DFT results

With TASK, we obtain for O_i near the SiO2/Si0.75Ge0.25(001) interface, Si0.75Ge0.25 coherently strained to Si (1.2 Å into the Si0.75Ge0.25 from interface 2, bonded to 2 Si at charge 0) (remark: one site in one model; shallow levels aren't counted) a stable charge state across the Si0.75Ge0.25 band gap of 0.00 e.